Calculated properties

Task: estimate the PET-OMat-S (machine-learned potential) result for rhombohedral GeSiCSn (R3m) (remark: doubtful: it includes the strain energy of another functional's geometry).
Answer: formation energy 0.45 eV/atom

Q: What does vdW-DF2 give for La2SnO4 (I4/mmm) (remark: doubtful: it includes the strain energy of another functional's geometry)?
A: The formation energy is -2.50 eV/atom.

Task: estimate the PBE result for SnGe3 (C2/m).
Answer: formation energy 0.06 eV/atom

Q: What does PBE give for monoclinic Zn₅Ni₄Pt (C2/m) (remark: doubtful: it includes the strain energy of another functional's geometry)?
A: The formation energy is -0.29 eV/atom.

Q: What does PBE give for hexagonal Cd₂Ca (P6/mmm)?
A: The formation energy is -0.34 eV/atom.

Task: estimate the r2SCAN result for rhombohedral Al₃InO₆ (R3) (remark: doubtful: it includes the strain energy of another functional's geometry).
Answer: formation energy -2.94 eV/atom

Task: estimate the LDA result for monoclinic ZnMnSe₂ (C2/m) (remark: doubtful: it includes the strain energy of another functional's geometry).
Answer: formation energy -0.36 eV/atom

Q: What does PET-MAD-S 1.6 (machine-learned potential) give for rhombohedral TaHfN₂ (R3m)?
A: The formation energy is -1.26 eV/atom.